First-principles data

Formula	Symmetry	Functional	Remark	Result
bismuth indium chromium oxide (BiIn₂CrO₆)	R3, #146	r2SCAN+U	-	dE_g/dP 8.7 meV/GPa; calculated hydrostatic deformation potential of the gap (dE_g/dlnV) -1.42 eV; logarithmic derivative of the magnetic moment with respect to volume 0.18; bulk modulus −V(∂P/∂V) 164 GPa
AgBiOSe	P4/nmm, #129	r2SCAN	-	dE_g/dP 13.6 meV/GPa; calculated hydrostatic deformation potential of the gap (dE_g/dlnV) -1.08 eV; calculated direct-gap volume deformation potential a_V -4.05 eV; bulk modulus −V(∂P/∂V) 79.2 GPa
sodium vanadium oxide (Na₅VO₅)	Pbcm, #57	r2SCAN	-	dE_g/dP -19.5 meV/GPa; calculated hydrostatic deformation potential of the gap (dE_g/dlnV) 0.99 eV; calculated direct-gap volume deformation potential a_V 0.93 eV; bulk modulus −V(∂P/∂V) 50.7 GPa
C24H22Cl2CoN6O2	P-1	r2SCAN+rVV10	-	dE_g/dP -61.2 meV/GPa; calculated hydrostatic deformation potential of the gap (dE_g/dlnV) 0.68 eV; calculated direct-gap volume deformation potential a_V 0.73 eV; logarithmic derivative of the magnetic moment with respect to volume 0.01; bulk modulus −V(∂P/∂V) 11.2 GPa
niobium vanadium oxide (NbV₃O₁₀)	P4̄m2, #115	r2SCAN+rVV10	-	dE_g/dP -25.5 meV/GPa; calculated hydrostatic deformation potential of the gap (dE_g/dlnV) 1.17 eV; calculated direct-gap volume deformation potential a_V 1.17 eV; bulk modulus −V(∂P/∂V) 45.7 GPa
Ba₃Tm₂O₅Cl₂	I4/mmm, #139	r2SCAN	4f levels left out	dE_g/dP -20.7 meV/GPa; calculated hydrostatic deformation potential of the gap (dE_g/dlnV) 1.46 eV; calculated direct-gap volume deformation potential a_V 1.42 eV; bulk modulus −V(∂P/∂V) 70.4 GPa
K2PdP2	Cmcm	r2SCAN+rVV10	-	dE_g/dP -85.1 meV/GPa; calculated hydrostatic deformation potential of the gap (dE_g/dlnV) 2.35 eV; calculated direct-gap volume deformation potential a_V 1.57 eV; bulk modulus −V(∂P/∂V) 27.7 GPa
La₄Cu₄O₄SeS₃	P4mm, #99	r2SCAN	-	dE_g/dP -7.9 meV/GPa; calculated hydrostatic deformation potential of the gap (dE_g/dlnV) 0.68 eV; bulk modulus −V(∂P/∂V) 86.1 GPa